| compound | case | functional | remark | d_min(Ru–C) [Å] | length of the longest ruthenium–carbon bond [Å] | Ru–Ge bond length to the surface [Å] | height above the topmost non-hydrogen atom of the adsorbate-free surface [Å] |
|---|---|---|---|---|---|---|---|
| clean Ge(100)-p(2×2) with buckled dimers | Ru atom (bonded to 9 C, and to Ge of the surface) of intact adsorbed RuCp2, coverage 0.78 per nm² | r²SCAN+rVV10 | partly dissociated, with a bond stretched by over 18% | 2.13 | 2.26 | 2.51 | 2.2 |